| Crystal | Space group | Functional | Harmonic mean of the directional hole effective masses [m₀] |
|---|---|---|---|
| PbSr<sub>4</sub>S<sub>5</sub> | I4/mmm | r²SCAN | 0.262 |